First-principles data

Calculations on a (001) slab of MoPd12 (space group Im-3) (slab thickness = 3.7 Å) with DFT-HSE06 yield a work function Φ of 4.60 eV.
With MACE-MPA-0 (machine-learned potential), we obtain for a Ni_Al^{×} center in Zr2Ir2NiCuAl2 (space group P-4m2) (32-atom simulation cell, with respect to the elemental phases) a formation energy E_f of 1.44 eV.